Computed values

SnPmCsS3 in P2_1/m, monoclinic | r2SCAN+rVV10 | valence-band separation E_v1 − E_v2: 0.89 eV
Sr4BiAsN in Cmcm | r2SCAN+rVV10 | absolute local spin moment on N including SOC: 0.26 μB | net spin moment with SOC: 0.25 μB per formula unit
Co2O3 in Pbca, orthorhombic | r2SCAN+U | valence-band separation E_v1 − E_v2: 0.00 eV
BaLa2Te4 in Cmcm | r2SCAN+rVV10 | elastic stiffness C44: 12.3 GPa | elastic stiffness C55: 15.8 GPa | elastic stiffness C66: 26.4 GPa
Y3TbNa4S8 in R-3m, rhombohedral | r2SCAN | E_above_hull: 0.0 meV/atom | density: 3.54 g/cm3
Pd6ZnIn5 in Immm | r2SCAN | minimum palladium–zinc bond distance d_min: 2.69 Å | minimum palladium–indium bond distance d_min: 2.75 Å
Cs3Y2PaS6 in C2/m | r2SCAN+rVV10 | ΔE_f: -2.0 eV/atom
Sc2LaTe4 in Cmcm, orthorhombic | HSE06 | calculated E_g: 0.0 eV